DFT results

With r²SCAN+U, we obtain for the (10-11) surface plane of rhombohedral GdCr3(BO3)4 a surface energy γ of 1.12 J m-2.

With r²SCAN+rVV10, we obtain for the (10-1) surface plane of TiSe3 (P21/m) a surface energy γ of 0.27 J m-2.